* HfO2 [Pca21], Ti on Hf's site next to Y on Hf's site, charge 0, spin 1/2, about C1 symmetry: HSE06 (remark: a lower, rearranged state exists; the electron may be partly the host's own) N↑ − N↓ summed over all Hf atoms -0.02 electrons, N↑ − N↓ summed over all O atoms 1.06 electrons, N↑ − N↓ summed over all Ti atoms -0.04 electrons, N↑ − N↓ summed over all Y atoms 0.00 electrons
* hafnium zirconate [Pc], S-for-O substitution (SO), polar orthorhombic polymorph, (001) planes occupied alternately by hafnium and zirconium, net charge +3, electron spin 1/2, at the oxygen position averaging 2.11 Å from 2 Hf and 1 Zr, symmetry close to C1: PBEsol on HSE06 geometries (remark: this charge is never the stable one) N↑ − N↓ summed over all Hf atoms 0.09 electrons, N↑ − N↓ summed over all O atoms 0.47 electrons, N↑ − N↓ summed over all S atoms 0.42 electrons, N↑ − N↓ summed over all Zr atoms 0.02 electrons
* HfSiO4 [I41/amd], La on Hf's site next to P on Si's site, charge -1, spin 1/2, about C1 symmetry: r2SCAN on HSE06 geometries (remark: this charge is never the stable one) N↑ − N↓ summed over all Hf atoms 0.04 electrons, N↑ − N↓ summed over all La atoms 0.00 electrons, N↑ − N↓ summed over all O atoms 0.46 electrons, N↑ − N↓ summed over all P atoms 0.48 electrons, N↑ − N↓ summed over all Si atoms 0.01 electrons